Within B3LYP-D4/C-PCM, the intermediate in the aqueous oxidation of the Si-Si bond of SiH(OSiH3)2-SiH3 (a cluster model of silicon's native oxide) by HO2⁻ (3 further explicit waters, etchant at 1 mol/L, multistep oxidation; at this point: adduct) is found to have a distance between the central Si and the leaving Si of 2.365 Å.